First-principles data

formula  system  method  remark  core-level Ga 2p3/2 binding-energy shift (relative to the substrate's own line) [eV]
bare a-InGaZnO4 surface  surface Ga atom (bonded to 4 O; 2.5 Å below the surface's top heavy atom)  HSE06 ΔSCF on r2SCAN+rVV10 geometries  its lab check passed, but had no case like this; one small patch, and a learned potential made the glass  -0.35